Computed values

r²SCAN+rVV10 gives monoclinic C7H6ClN5Zn [No. 14] a hole mass (along b) of 28 m_e, a hole mass (at 10° from c) of 30 m_e and a hole mass (at 10° from the normal to the bc plane) of 47 m_e.
r²SCAN predicts that tetragonal SrZn2WN4 [No. 121] has a hole mass (in the ab plane) of 0.82 m_e and a hole mass (along c) of 5.1 m_e.
r²SCAN+rVV10 gives tetragonal C2O5F2 [No. 92] a hole mass (in the ab plane) of 16 m_e and a hole mass (along c) of 11 m_e.
r²SCAN+rVV10 gives monoclinic KLiZn2Cl6 [No. 15] a hole mass (at 18° from a) of 4.7 m_e, a hole mass (at 18° from the normal to the ab plane) of 8.2 m_e and a hole mass (along b) of 16 m_e.
r²SCAN gives monoclinic Na2TcF7 [No. 15] a hole mass (along b) of 11 m_e.
r²SCAN gives monoclinic Ca2Bi2O2S3 [No. 12] a hole mass (at 15° from the normal to the bc plane) of 0.63 m_e, a hole mass (along b) of 0.92 m_e and a hole mass (at 15° from c) of 1.7 m_e.
r²SCAN predicts that triclinic CsCO2N4 [No. 2] has a hole mass (at 16° from b) of 15 m_e, a hole mass (at 3° from the normal to the ab plane) of 21 m_e and a hole mass (at 18° from the normal to the bc plane) of 29 m_e.
r²SCAN+rVV10 gives C11H7BF9N3 [P21] a hole mass (along b) of 26 m_e.